Crystal & Space group & System & Theory & Volume [Å³ per atom] \\
\hline
AgF6V & R-3 & - & DFT-PBEsol & 14.2 \\
Ba2OS & Pmma & P2/m order with 50% unlike pairs & DFT-PBEsol & 25.3 \\